DFT results

B3LYP-D4/C-PCM predicts that the transition state in the aqueous cleavage of the Ge-H bond of GeH(GeH3)2-H (a cluster model of germanium) by water (no further explicit waters, etchant at 1 mol/L, direct path with no adduct; at this point: Ge-O forms, Ge-H breaks and H transfer) has a Ge–H distance to the leaving group of 2.172 Å, an imaginary frequency magnitude of 792 cm⁻¹, a d(Ge–O) of the forming bond of 2.060 Å and an entering group–reaction centre–leaving group angle of 62 deg.

harmonic transition-state theory on r2SCAN+rVV10//rev-vdW-DF2 predicts that the reaction Ni(dmap)* + H* → Ni* + Hdmap* on Ni-terminated δ-Ni2Si(100) (axes b < a < c) (Hdmap: 1-dimethylamino-2-propanol, dmap: 1-dimethylamino-2-propoxide) (remark: the same calculation in rev-vdW-DF2 missed its lab check on barriers; the saddle is only one stage's, and another may be higher; DFT didn't follow the whole path) has a log10(kf/s⁻¹) at 200 °C, per site at unit coverages of -0.8, a log10(kf/s⁻¹) at 300 °C, per site at unit coverages of 1.6, a log10(kf/s⁻¹) at 400 °C, per site at unit coverages of 3.3 and a common logarithm of the rate constant of the back reaction in s⁻¹ per site, at 300 °C and unit coverages of 5.2.